Simulation summary

At the MACE-MPA-0 (machine-learned potential) level, Zn<sub>2</sub>BaSb<sub>2</sub> (P-3m1, #164) shows a mean atomic volume of 29.7 Å³/atom.
At the SevenNet-0 (machine-learned potential) level, RhZr<sub>4</sub>Ge (I422, #97) shows a mean atomic volume of 20.1 Å³/atom.
According to PET-OMAD-S (machine-learned potential), Ag3Cu (P4/nmm) has a mean atomic volume of 15.3 Å³/atom.
According to PET-OMat-S (machine-learned potential), GaAl<sub>3</sub>Hf<sub>8</sub>N<sub>4</sub> (R-3m, #166) has a mean atomic volume of 15.8 Å³/atom.
At the PBEsol level, Cs<sub>2</sub>GeSeTe (P2<sub>1</sub>/m, #11) shows a mean atomic volume of 41.8 Å³/atom.
According to PBEsol, Ga<sub>4</sub>ZnLiCo<sub>6</sub> (I4/mmm, #139) has a mean atomic volume of 11.2 Å³/atom.
According to PBEsol, AlGaLa<sub>2</sub>Si<sub>4</sub> (Amm2, #38) has a mean atomic volume of 19.7 Å³/atom.
According to r²SCAN, Ag2TlAlS4 (I-4) has a mean atomic volume of 23.3 Å³/atom.